Fr8ZrTiTe8 (Amm2) by r2SCAN (remark: doubtful) -> hole mass (harmonic mean over directions) 1.777 m_e